First-principles data

cubic SSnTe (space group F-43m) | PBEsol | lowest optical-branch frequency at the BZ center (negative for an imaginary mode) 34.85 cm-1